Computed values

NiBr4 (P-3m1) was studied in r²SCAN+rVV10, where its D_calc equals 4.73 g/cm^3, its decomposition energy (negative if stable) equals 85 meV per atom and its cohesive energy per atom equals 2.50 eV per atom.
Fe3O4F (Cc) was studied in DFT-r2SCAN, where its D_calc equals 5.04 g/cm^3, its decomposition energy (negative if stable) equals 63 meV per atom and its cohesive energy per atom equals 5.06 eV per atom.
Within DFT-r2SCAN, Sc2Ir3Si5 (No. 72) is found to have a D_calc of 8.52 g/cm^3, a decomposition energy (negative if stable) of 20 meV per atom, a cohesive energy per atom of 6.21 eV per atom and a DOS at EF of 0.34 per eV per atom.
Within r²SCAN+rVV10, Cs3W2Br9 (R3m) is found to have a D_calc of 5.30 g/cm^3 and a cohesive energy per atom of 3.50 eV per atom.
Sr2Be3O5 (P321) was studied in DFT-r2SCAN, where its D_calc equals 3.78 g/cm^3, its decomposition energy (negative if stable) equals 19 meV per atom and its cohesive energy per atom equals 5.89 eV per atom. Experimentally, Sr2Be3O5 (orthorhombic) has a density of 3.94 g/cm³ (single crystal, X-ray diffraction).
Ba2LuF7 (No. 2) was studied in DFT-r2SCAN, where its D_calc equals 5.86 g/cm^3, its decomposition energy (negative if stable) equals 27 meV per atom and its cohesive energy per atom equals 5.72 eV per atom.
Within DFT-r2SCAN, shandite-type Ni3Pb2Se2 (No. 166) is found to have a D_calc of 9.39 g/cm^3, a decomposition energy (negative if stable) of 115 meV per atom, a cohesive energy per atom of 3.79 eV per atom and a DOS at EF of 0.48 per eV per atom.
Within DFT-r2SCAN, Sr2Fe2OS2F2 (No. 139) is found to have a D_calc of 4.62 g/cm^3, a decomposition energy (negative if stable) of 29 meV per atom and a cohesive energy per atom of 4.98 eV per atom.
Within r²SCAN+U, BaNi2TeO8 (No. 1) is found to have a D_calc of 4.94 g/cm^3 and a decomposition energy (negative if stable) of 182 meV per atom.
RbMoReAs2 (No. 38) was studied in DFT-r2SCAN, where its D_calc equals 5.98 g/cm^3, its decomposition energy (negative if stable) equals -25 meV per atom and its cohesive energy per atom equals 4.32 eV per atom.
Within DFT-r2SCAN, rhombohedral perovskite lanthanum gallate is found to have a D_calc of 7.23 g/cm^3, a decomposition energy (negative if stable) of -15 meV per atom and a cohesive energy per atom of 6.02 eV per atom. Measurements on LaGaO3 (perovskite, Pnma) find a density of 7.208 g/cm³ (from unit-cell volume).
Within DFT-r2SCAN, PaMg2 (No. 166) is found to have a D_calc of 6.35 g/cm^3, a decomposition energy (negative if stable) of 247 meV per atom, a cohesive energy per atom of 3.02 eV per atom and a DOS at EF of 0.78 per eV per atom.
Within DFT-r2SCAN, LuAl(BO3)2 (No. 148) is found to have a D_calc of 5.60 g/cm^3, a decomposition energy (negative if stable) of 10 meV per atom and a cohesive energy per atom of 6.88 eV per atom.
Rb3I2Cl3 (No. 63) was studied in DFT-PBE, where its D_calc equals 2.41 g/cm^3, its decomposition energy (negative if stable) equals 26 meV per atom and its cohesive energy per atom equals 2.62 eV per atom.
Within DFT-r2SCAN, Ca4Al2Si2O11 (No. 5) is found to have a D_calc of 3.62 g/cm^3, a decomposition energy (negative if stable) of 34 meV per atom and a cohesive energy per atom of 6.24 eV per atom.
Within DFT-r2SCAN, Au3P3H4 (No. 15) is found to have a D_calc of 6.52 g/cm^3, a decomposition energy (negative if stable) of -6 meV per atom and a cohesive energy per atom of 3.08 eV per atom.
Ti3VN4 (No. 221) was studied in DFT-r2SCAN, where its D_calc equals 5.54 g/cm^3, its decomposition energy (negative if stable) equals 1 meV per atom, its cohesive energy per atom equals 6.53 eV per atom and its DOS at EF equals 0.29 per eV per atom.
Within r²SCAN+rVV10, Y(NH2)Te (No. 62) is found to have a D_calc of 4.59 g/cm^3, a decomposition energy (negative if stable) of -14 meV per atom and a cohesive energy per atom of 4.31 eV per atom.
Within DFT-r2SCAN, Rb2LiCuO2 (No. 139) is found to have a D_calc of 3.66 g/cm^3, a decomposition energy (negative if stable) of 97 meV per atom and a cohesive energy per atom of 3.34 eV per atom.
BAsO3 (No. 146) was studied in r²SCAN+rVV10, where its D_calc equals 3.33 g/cm^3, its decomposition energy (negative if stable) equals 84 meV per atom and its cohesive energy per atom equals 5.44 eV per atom.
Within r²SCAN+U, LiTiVO4 (Cmc21) is found to have a D_calc of 3.99 g/cm^3 and a decomposition energy (negative if stable) of 13 meV per atom.
Nb5O12 (No. 82) was studied in DFT-r2SCAN, where its D_calc equals 4.73 g/cm^3, its decomposition energy (negative if stable) equals 22 meV per atom, its cohesive energy per atom equals 6.75 eV per atom and its DOS at EF equals 0.10 per eV per atom.
Within r²SCAN+D4, N2H8S2O5 (No. 1) (non-spin-polarized) is found to have a D_calc of 1.79 g/cm^3.
pyrochlore neodymium hafnate was studied in DFT-r2SCAN, where its D_calc equals 8.28 g/cm^3 and its decomposition energy (negative if stable) equals -65 meV per atom. As measured, Nd2Hf2O7 (Fd-3m) has a density of 8.38 g/cm³.